## NiCl2, sheet, -1.2% biaxial strain in its plane
PBE+U results
remark: without LO-TO splitting
maximum zone-center phonon frequency (no LO-TO splitting): 292 1/cm

## ordered Ge0.125Si0.875 [No. 8], P = 1.5 GPa
PET-MAD-S 1.6 (machine-learned potential) results
remark: without LO-TO splitting
maximum zone-center phonon frequency (no LO-TO splitting): 513 1/cm

## BaSrZr2O6 [No. 25]
rigid-ion Morse (force field) results
remark: doubtful; without LO-TO splitting
maximum zone-center phonon frequency (no LO-TO splitting): 871 1/cm

## LiPb2O6I [No. 225]
MACE-MPA-0 (machine-learned potential) results
remark: without LO-TO splitting
maximum zone-center phonon frequency (no LO-TO splitting): 661 1/cm